Q: What does r2SCAN give for tetragonal La$_4$O$_4$TeF$_2$ (I4/mmm, no. 139)?
A: The formation energy per atom is -3.77 eV per atom.

Q: What does PBEsol give for cubic Na$_4$Cu$_6$ZnP$_{16}$ (I$\bar{4}$3m, no. 217)?
A: The formation energy per atom is -0.16 eV per atom.

Task: estimate the r2SCAN result for hexagonal Mn$_2$CoAs$_3$ (P6$_3$/mmc, no. 194).
Answer: atomic volume 16.3 Å³ per atom

Task: estimate the r²SCAN+rVV10 result for monoclinic RbGa$_3$Te$_4$ (P2/m, no. 10).
Answer: modulus of rigidity 9 GPa and Young's modulus E 23 GPa

Q: What does r2SCAN give for the (130) orthorhombic Hg$_2$Nb$_2$O$_7$ surface (Ima2, no. 46)?
A: The E$_{surf}$ is 0.93 J/m2.

Task: estimate the HSE06 result for rhombohedral Zn$_{15}$Os(CO$_3$)$_{16}$ (R$\bar{3}$, no. 148).
Answer: theoretical band gap E$_g$ 2.62 eV

Task: estimate the r2SCAN result for the (102) orthorhombic Zn$_2$ScTi$_2$TaO$_{10}$ surface (Pbcm, no. 57).
Answer: E$_{surf}$ 0.89 J/m2

Q: What does PBEsol give for Ba4SrNiBi2 (Pbam)?
A: The atomic volume is 38.0 Å³ per atom.

Q: What does r2SCAN give for FeIr2Zn (P-6m2)?
A: The theoretical band gap E$_g$ is 0.00 eV.

Task: estimate the r²SCAN+rVV10 result for trigonal InGa$_2$AlTe$_4$ (P3m1, no. 156).
Answer: theoretical band gap E$_g$ 0.73 eV

Q: What does r2SCAN give for CsPt5SnTe2 (Cmmm)?
A: The ρ$_{calc}$ is 11.44 g/cm³, the formation energy with respect to competing phases is 66 meV/atom, the cohesive energy is 4.58 eV per atom and the electronic density of states at the Fermi level N(E$_F$) is 0.28 per eV per atom.

Task: estimate the RPBE result for the (10$\bar{1}$0) δ1-MoN surface.
Answer: hydrogen adsorption energy calculated with the RPBE functional -0.46 eV, nitrogen adsorption energy calculated with the RPBE functional 0.15 eV and hydrogen adsorption energy minus nitrogen adsorption energy calculated with the RPBE functional -0.61 eV

Task: estimate the HSE06 result for monoclinic TaS$_2$Br$_2$ (C2/m, no. 12).
Answer: theoretical smallest valence-to-conduction band separation at the same k-point 2.44 eV

Q: What does r²SCAN+rVV10 give for the neutral Te vacancy in cubic RuTeS (P2$_1$3, no. 198)?
A: The vacancy-induced change in total magnetic moment is 0.00 μB.

Task: estimate the r2SCAN result for tetragonal RuO$_3$ (P4$_2$/m, no. 84).
Answer: formation energy per atom -0.79 eV per atom

Q: What does r²SCAN+rVV10 give for In2Se3 (Cc)?
A: The modulus of rigidity is 15 GPa and the Young's modulus E is 38 GPa.

Task: estimate the r²SCAN with spin-orbit coupling result for CsNaLu2Te4 (P63/mmc).
Answer: E$_{inv}$ (r2SCAN, negative for inverted bands) 2.03 eV

Q: What does r²SCAN+rVV10 give for rhombohedral Ba$_3$Ca$_2$As$_2$Te$_2$ (R$\bar{3}$m, no. 166)?
A: The modulus of rigidity is 21 GPa and the Young's modulus E is 52 GPa.

Q: What does HSE06 give for monoclinic Cs$_2$GaAlSe$_3$S (C2/c, no. 15)?
A: The theoretical band gap E$_g$ is 3.08 eV.

Q: What does r2SCAN give for the (101) triclinic Na$_{11}$Sb$_3$S$_{16}$ surface (P1, no. 1)?
A: The E$_{surf}$ is 0.26 J/m2.

Task: estimate the r2SCAN result for orthorhombic CuMoS$_3$ (Pmc2$_1$, no. 26).
Answer: net spin moment 0.00 Bohr magnetons per atom

Q: What does HSE06 give for rhombohedral AgZnInO$_3$ (R3m, no. 160)?
A: The theoretical smallest valence-to-conduction band separation at the same k-point is 2.39 eV and the theoretical E$_{gap}$ with SO coupling is 1.90 eV.

Q: What does r2SCAN give for triclinic NbMo$_6$S$_8$ (P1, no. 1)?
A: The formation energy per atom is -0.84 eV per atom.

Task: estimate the r2SCAN result for rhombohedral Ca$_4$N$_2$F (R$\bar{3}$m, no. 166).
Answer: ρ$_{calc}$ 2.60 g/cm³, formation energy with respect to competing phases 3 meV/atom, cohesive energy 4.36 eV per atom and electronic density of states at the Fermi level N(E$_F$) 0.11 per eV per atom

Q: What does r2SCAN give for MgHfO3 (R-3)?
A: The formation energy per atom is -3.41 eV per atom.

Q: What does HSE06 give for Sc2Si2S7 (P21/c)?
A: The theoretical smallest valence-to-conduction band separation at the same k-point is 2.21 eV.

Q: What does r2SCAN give for cubic NaNbO$_3$ (Fd$\bar{3}$m, no. 227)?
A: The modulus of rigidity is 76 GPa and the Young's modulus E is 186 GPa.

Task: estimate the r²SCAN+rVV10 result for Li2GaC3 (P-3m1).
Answer: modulus of rigidity 56 GPa and Young's modulus E 137 GPa

Q: What does r2SCAN give for LaNiCu (Pnma)?
A: The formation energy per atom is -0.20 eV per atom.

Task: estimate the band alignment in G0W0 (on r²SCAN's bands) result for the (100) monoclinic RbTa$_2$SbO$_8$ surface (P2/c, no. 13).
Answer: E$_{vac}$ − E$_{VBM}$ (G0W0, lowest-energy surface) 5.06 eV and electron affinity from one-shot GW 0.03 eV

Q: What does HSE06 give for hexagonal Rb$_3$Rh$_2$I$_9$ (P6$_3$/m, no. 176)?
A: The theoretical smallest valence-to-conduction band separation at the same k-point is 1.75 eV and the theoretical E$_{gap}$ with SO coupling is 1.47 eV.

Q: What does r2SCAN give for Ni2GaAl (P4/mmm) (slab: large)?
A: The meta-GGA (r2SCAN) adsorption energy for *H is -0.43 eV, the CH$_3$ adsorption energy (r2SCAN) is 0.83 eV and the r²SCAN adsorption energy difference ΔE_H − ΔE_CH$_3$ is -1.26 eV.